crystal & symmetry & case & functional & distance from the Mg atom to its nearest neighbour, P (charge 0) [Å] & displacement of the Mg atom from the lattice site (charge 0) [Å] \\
\hline
InAl3P4 & P-43m & Mg on Al's site, an ordered alloy & DD-RSH-CAM & 2.47 & 0.08 \\